r2SCAN+rVV10 predicts that CaSn2Sb [#123] has an interband ε2 (3 eV) of 8.4 and an interband ε2 (5 eV) of 5.3.

r²SCAN gives Y2ZrPd9 [#123] a bulk modulus of 151 GPa.